DFT results

When TaCoNi [Imma] is calculated with mBEEF (remark: doubtful: the cell and its end members may not have kept one structure), the mixing energy relative to TaCo2 and TaNi2 in the Fd-3m structure is -3.188 meV atom⁻¹.